First-principles data

crystal & symmetry & case & method & remark & result \\
\hline
monoclinic YSc$_2$In$_3$S$_6$ & C2/m, no. 12 & - & r2SCAN+rVV10 & - & formation enthalpy -1.61 eV per atom \\
monoclinic V$_4$NiPd & P2/m, no. 10 & - & LDA & doubtful: it includes the strain energy of another functional's geometry & V$_2$Pd–V$_2$Ni mixing energy (Fmmm endmembers as reference) 0.414 meV atom⁻¹ \\
hexagonal MoPd$_3$ & P6$_3$/mmc, no. 194 & - & PET-OMat-S (machine-learned potential) & without LO-TO splitting & highest optical phonon frequency at Γ 214 1/cm \\
monoclinic NaC$_2$Se$_2$ & C2/m, no. 12 & - & PBEsol+D3 & - & harmonic mean of the directional hole effective masses 0.306 m₀ \\
rhombohedral MnS$_2$ & R-3m, no. 166 & - & rVV10 & - & lowest optical phonon frequency at Γ (imaginary shown as negative) 239.7 1/cm \\
tetragonal B$_2$AsSb & P-4m2, no. 115 & -2.25% [001] uniaxial strain, lateral dimensions fixed & r2SCAN & - & mean nearest-neighbour (NN) spacing 2.133 angstrom; shortest B–neighbor distance in the first coordination shell 2.104 angstrom; longest B bond length in the first coordination shell 2.220 angstrom \\
cubic AgCs$_2$AlF$_6$ & Fm-3m, no. 225 & - & PBEsol & - & average volume per atom 16.2 A^3/atom \\
monoclinic LuSbCl$_6$ & C2, no. 5 & - & HSE06+BSE & doubtful & exciton binding energy (lowest direct state) 1.064 eV; E$_X$ (lowest bright state) 3.451 eV; RI at 589 nm (incl. excitons) 2.138 \\